{"formula": "zinc manganese oxide Zn₃Mn₉O₁₆", "sg": "P4̄m2, tetragonal", "xc": "DFT-r2SCAN", "lowest optical vibration at Γ [cm⁻¹]": 92}
{"formula": "rock-salt ThN", "sg": "Fm-3m", "xc": "DFT-r2SCAN", "lowest optical vibration at Γ [cm⁻¹]": 357, "highest vibration at Γ, without the longitudinal shift [cm⁻¹]": 357}
{"formula": "Ga3AlP4", "sg": "I-42m", "xc": "r2SCAN+rVV10", "lowest optical vibration at Γ [cm⁻¹]": 113, "highest vibration at Γ, with the longitudinal shift [cm⁻¹]": 467}
{"formula": "CaLaCrVO₆", "sg": "Pc, monoclinic", "xc": "r2SCAN+U", "lowest optical vibration at Γ [cm⁻¹]": 93}
{"formula": "Cu₂CoSiO₅", "sg": "C2/m, monoclinic", "xc": "r2SCAN+U", "lowest optical vibration at Γ [cm⁻¹]": 83}
{"formula": "pauflerite (VO(SO₄))", "xc": "r2SCAN+rVV10", "lowest optical vibration at Γ [cm⁻¹]": 53}
{"formula": "copper nickel vanadium oxide CuNiV₄O₁₂", "sg": "P1̄, triclinic", "xc": "r2SCAN+U", "lowest optical vibration at Γ [cm⁻¹]": 80}
{"formula": "Li₄Co₃Sn₃Nb₂O₁₆", "sg": "Cm, monoclinic", "xc": "r2SCAN+U", "lowest optical vibration at Γ [cm⁻¹]": 75}